LuCu6O8 (Fm-3m, cubic) by DFT-r2SCAN => wavelength (dip in reflectance) 540 nm, reflectance (dip in reflectance) 19 %
MnRu3Al2 (Cmmm, orthorhombic) by DFT-r2SCAN => wavelength (dip in reflectance) 520 nm, reflectance (dip in reflectance) 44 %
Y2MgIr4Ga3 (P-4m2) by DFT-r2SCAN => wavelength (dip in reflectance) 490 nm, reflectance (dip in reflectance) 52 %
YRh3Ge2 (P6/mmm, hexagonal) by DFT-r2SCAN => wavelength (dip in reflectance) 470 nm, reflectance (dip in reflectance) 39 %
Sc4HfN4 (I4/m) by DFT-r2SCAN => wavelength (dip in reflectance) 440 nm, reflectance (dip in reflectance) 20 %
YSc3Rh (Pmmn, orthorhombic) by DFT-r2SCAN => wavelength (dip in reflectance) 440 nm, reflectance (dip in reflectance) 42 %
Zr6IrBi2 (P-62m) by DFT-r2SCAN => wavelength (dip in reflectance) 390 nm, reflectance (dip in reflectance) 42 %
Sr6Au5As (Immm, orthorhombic) by DFT-r2SCAN => wavelength (dip in reflectance) 430 nm, reflectance (dip in reflectance) 27 %
cubic CaMn7O12 by r²SCAN+U => wavelength (dip in reflectance) 600 nm, reflectance (dip in reflectance) 13 %
Ca2HfTaN4 (P2/m, monoclinic) by DFT-r2SCAN => wavelength (dip in reflectance) 700 nm, reflectance (dip in reflectance) 4 %
CaPd4Al6 (P-6m2, hexagonal) by DFT-r2SCAN => wavelength (dip in reflectance) 410 nm, reflectance (dip in reflectance) 40 %
ScAg3Zn2 (P63/mmc, hexagonal) by DFT-r2SCAN => wavelength (dip in reflectance) 440 nm, reflectance (dip in reflectance) 45 %
Ta3Zn (P4/mmm) by DFT-r2SCAN => wavelength (dip in reflectance) 440 nm, reflectance (dip in reflectance) 51 %
Ta2Te3 (C2/m, monoclinic) by r²SCAN+rVV10 => wavelength (dip in reflectance) 430 nm, reflectance (dip in reflectance) 34 %
WFe5 (P4/mmm) by DFT-r2SCAN => wavelength (dip in reflectance) 460 nm, reflectance (dip in reflectance) 52 %
MoFeRuZn (F-43m, cubic) by DFT-r2SCAN => wavelength (dip in reflectance) 650 nm, reflectance (dip in reflectance) 57 %
Ti2MnFe3 (R-3m, rhombohedral) by DFT-r2SCAN => wavelength (dip in reflectance) 400 nm, reflectance (dip in reflectance) 49 %
Cr3Rh2Ir3 (Immm) by DFT-r2SCAN => wavelength (dip in reflectance) 520 nm, reflectance (dip in reflectance) 62 %
CaRh2Zn2B (P4/mmm) by DFT-r2SCAN => wavelength (dip in reflectance) 470 nm, reflectance (dip in reflectance) 40 %
Mg9In2Al (P4/mmm) by DFT-r2SCAN => wavelength (dip in reflectance) 570 nm, reflectance (dip in reflectance) 82 %
LaPt2Zn4 (P42/mnm, tetragonal) by DFT-r2SCAN => wavelength (dip in reflectance) 720 nm, reflectance (dip in reflectance) 58 %
Ti3PdC (Cmcm, orthorhombic) by DFT-r2SCAN => wavelength (dip in reflectance) 420 nm, reflectance (dip in reflectance) 40 %
CaAu4Sb (F-43m) by DFT-r2SCAN => wavelength (dip in reflectance) 540 nm, reflectance (dip in reflectance) 50 %
Sc3GaCN (P-3m1, trigonal) by DFT-r2SCAN => wavelength (dip in reflectance) 420 nm, reflectance (dip in reflectance) 29 %
LaTiSi3 (P63/mmc, hexagonal) by DFT-r2SCAN => wavelength (dip in reflectance) 550 nm, reflectance (dip in reflectance) 45 %
ZrNi6Sn (P4/mmm, tetragonal) by DFT-r2SCAN => wavelength (dip in reflectance) 430 nm, reflectance (dip in reflectance) 48 %
Ca3Rh2Sn7 (Cmmm, orthorhombic) by DFT-r2SCAN => wavelength (dip in reflectance) 520 nm, reflectance (dip in reflectance) 47 %
ordered YIn0.5Ga1.5 (Fmmm, orthorhombic) by DFT-r2SCAN => wavelength (dip in reflectance) 400 nm, reflectance (dip in reflectance) 45 %
YScAg (I4mm) by DFT-r2SCAN => wavelength (dip in reflectance) 690 nm, reflectance (dip in reflectance) 48 %
Y2IrSn (P21/m, monoclinic) by DFT-r2SCAN => wavelength (dip in reflectance) 440 nm, reflectance (dip in reflectance) 40 %
Sc4SiS2 (Cmcm, orthorhombic) by DFT-r2SCAN => wavelength (dip in reflectance) 580 nm, reflectance (dip in reflectance) 39 %
Mg2Ag (P-62m, hexagonal) by DFT-r2SCAN => wavelength (dip in reflectance) 720 nm, reflectance (dip in reflectance) 70 %